Computed values

## TaFeP in Pnma
r2SCAN+rVV10 results
average volume per atom: 12.3 Å3/atom

## α-titanium (0001) surface
the study of adsorption in HSE06+D4 (starting from r2SCAN's structures) results
ΔE_ads(OH) at the HSE06-D4 level: -2.893 eV

## Pa2Mo (001) surface in I4/mmm, no. 139
r2SCAN results
γ_surf: 2.10 J/m^2

## Bi6WO12 in R-3, neutral Bi vacancy, Bi-rich
r2SCAN results
defect formation energy: 5.13 eV